Formula  Case  Functional  Remark  Desorption energy of the etch product [eV]
α-AlF3(01-12) at its sixfold site  reaction Al(CH3)2* + F* → Al vacancy + AlF(CH3)2(g) at a top Al atom (originally bonded to 6 F), 1.92 nm² cell  r²SCAN+rVV10  not checked against measurements  4.20